Computed values

DFT-r2SCAN gives monoclinic RePd6Au2 (C2/m, monoclinic) (-0.5% biaxial strain in the (010) plane) a V/N of 15.3 Å^3/atom.
DFT-PBEsol predicts that hexagonal Co3Ru (P-6m2, hexagonal) has a V/N of 11.2 Å^3/atom.
DFT-r2SCAN predicts that cubic Y3HfO (Pm-3m, cubic) has a V/N of 22.5 Å^3/atom.
DFT-r2SCAN gives triclinic CuAgAl2Te4 (P1, triclinic) (+2% biaxial strain in the (001) plane) a V/N of 29.9 Å^3/atom.
PET-OMat-S (machine-learned potential) gives ZrNb2SiC4 (R3m) a V/N of 11.1 Å^3/atom.
DFT (LDA) gives cubic IrAl2 (Fm-3m, cubic) (+1% uniaxial strain along [111]) a V/N of 16.4 Å^3/atom.
DFT-PBEsol predicts that orthorhombic CeCoSi2 (Cmcm, orthorhombic) has a V/N of 16.2 Å^3/atom.
PET-OMAD-S (machine-learned potential) gives monoclinic Al3GaSe6 (Cm, monoclinic) a V/N of 27.4 Å^3/atom.